{"compound": "YPt2Al", "space_group": "P6_3/mmc, hexagonal", "method": "DFT (PBEsol)", "bulk modulus [GPa]": 143}
{"compound": "Hf4ZnIn3", "space_group": "I4/mmm, tetragonal", "method": "PET-OMat-S (machine-learned potential)", "bulk modulus [GPa]": 99}
{"compound": "Cd3Zn2Se2Te3", "space_group": "R3m", "method": "MACE-MPA-0+D3(BJ) (machine-learned potential)", "bulk modulus [GPa]": 46}
{"compound": "Ru2As2TeSe", "space_group": "P-1, triclinic", "method": "PET-OMat-S (machine-learned potential)", "bulk modulus [GPa]": 124}
{"compound": "AlGaS2Se", "space_group": "Cmc2_1, orthorhombic", "method": "MACE-MPA-0+D3(BJ) (machine-learned potential)", "bulk modulus [GPa]": 41}
{"compound": "Ti2Au2AlIn", "space_group": "P-4m2, tetragonal", "method": "r2SCAN meta-GGA", "bulk modulus [GPa]": 124}
{"compound": "Y3Ru2Sn", "space_group": "P4/mmm, tetragonal", "method": "DFT (PBEsol)", "bulk modulus [GPa]": 97}
{"compound": "AuSbO2", "space_group": "R-3m", "method": "DFT (PBEsol)", "bulk modulus [GPa]": 109}
{"compound": "HfPt8", "space_group": "I4/mmm", "method": "PET-OMat-S (machine-learned potential)", "bulk modulus [GPa]": 229}
{"compound": "Hf2ZrPd4Ge2Si2", "space_group": "Immm, orthorhombic", "method": "DFT (PBEsol)", "bulk modulus [GPa]": 176}
{"compound": "HfRhGe", "space_group": "Pnma", "method": "DFT (PBEsol)", "bulk modulus [GPa]": 191}
{"compound": "Mo2IrAg2Pt3", "space_group": "Pmm2, orthorhombic", "method": "PET-OMat-S (machine-learned potential)", "bulk modulus [GPa]": 214}
{"compound": "Zn2PbSe4", "space_group": "I-42m", "method": "SevenNet-0 (machine-learned potential)", "bulk modulus [GPa]": 34}
{"compound": "CoAu2CuIn", "space_group": "P3m1", "method": "MACE-MPA-0 (machine-learned potential)", "bulk modulus [GPa]": 96}
{"compound": "PtCo2Ge2", "space_group": "P4/mbm, tetragonal", "method": "MACE-MPA-0 (machine-learned potential)", "bulk modulus [GPa]": 168}
{"compound": "V2NbCu3", "space_group": "P4/mmm", "method": "HSE06 hybrid DFT", "bulk modulus [GPa]": 169}
{"compound": "Ta2Co3NiSi4", "space_group": "C222", "system": "on the lattice of Hf2Co3NiSi4", "method": "r2SCAN meta-GGA", "bulk modulus [GPa]": 184}
{"compound": "Hf2Co3NiSi4", "space_group": "C222, orthorhombic", "method": "SevenNet-l3i5 (machine-learned potential)", "bulk modulus [GPa]": 195}
{"compound": "LiI", "space_group": "P63/mmc", "method": "r2SCAN+D3(BJ)", "bulk modulus [GPa]": 23, "experiment": "LiI (NaCl structure, Fm-3m): bulk modulus 16.84 GPa (Murnaghan fit to 45 kbar, piston displacement compression)"}
{"compound": "Ni2Ga2Se5", "space_group": "P-3m1", "method": "rVV10", "bulk modulus [GPa]": 46}
{"compound": "YCo2P2", "space_group": "I4/mmm, tetragonal", "method": "PET-OMat-S (machine-learned potential)", "bulk modulus [GPa]": 151}
{"compound": "Pt5Al3", "space_group": "Cmmm, orthorhombic", "method": "DFT (PBEsol)", "bulk modulus [GPa]": 226}
{"compound": "ScMnPd6", "space_group": "P4/mmm, tetragonal", "method": "DFT (PBEsol)", "bulk modulus [GPa]": 173}
{"compound": "ZrScTi2Ni8In4", "space_group": "I4/mmm", "method": "PET-OMat-S (machine-learned potential)", "bulk modulus [GPa]": 136}
{"compound": "CuAgCdGeSe2Te2", "space_group": "P1", "method": "PET-MAD-S 1.6 (machine-learned potential)", "bulk modulus [GPa]": 49}
{"compound": "Al2STe2", "space_group": "Imm2, orthorhombic", "method": "PET-OMAD-S (machine-learned potential)", "bulk modulus [GPa]": 25}
{"compound": "CaInBr3", "space_group": "R3m", "system": "on the lattice of CaInCl3", "method": "r2SCAN meta-GGA", "bulk modulus [GPa]": 38}
{"compound": "CaBi2TiO6", "space_group": "R3", "method": "SevenNet-l3i5 (machine-learned potential)", "bulk modulus [GPa]": 78}
{"compound": "Pd", "space_group": "Fm-3m", "method": "SevenNet-l3i5 (machine-learned potential)", "bulk modulus [GPa]": 166, "experiment": "bulk modulus 180.8 GPa (298 K, isothermal)"}
{"compound": "PtCo3", "space_group": "Imm2, orthorhombic", "method": "PET-OMat-S (machine-learned potential)", "bulk modulus [GPa]": 170}
{"compound": "CuAlSnSe4", "space_group": "Imma, orthorhombic", "method": "PET-OMat-S (machine-learned potential)", "bulk modulus [GPa]": 62}
{"compound": "B2 PdCu", "space_group": "Pm-3m", "method": "r2SCAN meta-GGA", "bulk modulus [GPa]": 174}